| crystal | space group | case | functional | remark | result |
|---|---|---|---|---|---|
| Ga2PAs | Pm | S substituting for P (site 1 of 4), 1 in 8 | HSE06 hybrid DFT | doubtful: it includes the strain energy of another functional's geometry | substitution energy 0.87 eV |
| Pb5S4Te | Immm | - | PET-OMAD-S (machine-learned potential) | - | lowest optical phonon at the zone centre (negative if imaginary) -25.46 cm⁻¹ |
| NbSe2IBr | P-1, triclinic | Cl(I), 1/6 substitution | r2SCAN+D3(BJ) | - | substitution energy -0.70 eV |
| In3Al2P3Sb2 | Cm, monoclinic | (010) surface, 8.4 Å thin film | GGA-PBEsol | - | surface energy 0.59 J/m² |
| TaPd | P4/nmm, tetragonal | Ti(Pd), 1/16 substitution | GGA-PBEsol | - | density of states within about 0.4 eV of the Fermi level 0.698 states/eV per atom |
| BaMgAuAg | R3m, rhombohedral | - | HSE06 hybrid DFT | - | theoretical band gap 0.00 eV |
| Y2PbTe4 | P-1, triclinic | H(i)^{0}, 35 atoms per supercell, pure elements as reference | r2SCAN meta-GGA | doubtful: it includes the strain energy of another functional's geometry | formation energy 1.49 eV |
| Cs2Bi2O5 | P1 | - | DD-r2SCANH | - | theoretical band gap 2.98 eV |
| Ti4FePd3 | P4/mmm, tetragonal | (110) surface, 10.0 Å thin film | HSE06 hybrid DFT | - | density of states within about 0.2 eV of the Fermi level 0.614 states/eV per atom |
| LiLuTe2 | P-3m1 | (11-20) surface, 4.2 Å film | DFT-LDA | doubtful: it includes the strain energy of another functional's geometry | surface energy 0.49 J/m² |
| SrMg4La | F-43m, cubic | Mg(i)^{0}, 24 atoms per supercell, pure elements as reference | GGA-PBEsol | - | formation energy 1.90 eV |
| Zn5Cd3Hg2Se2Te8 | Pm, monoclinic | - | BEEF-vdW | doubtful: it includes the strain energy of another functional's geometry | formation energy -0.36 eV per atom |
| BaSrY2F10 | C2/m | - | GGA-PBEsol | - | volume 20.2 Å³ per atom |
| ZrMoO4 | Cmmm, orthorhombic | (100) surface, 10.0 Å thin film | HSE06 hybrid DFT | - | net magnetic moment 0.33 μB per atom |
| MgYAu2 | Fm-3m, cubic | In(Mg), 1/8 substitution | HSE06 hybrid DFT | - | substitution energy -0.01 eV |
| TaAu4 | I4/mmm | (110) surface, 4.1 Å film | r2SCAN meta-GGA | - | surface energy 1.42 J/m² |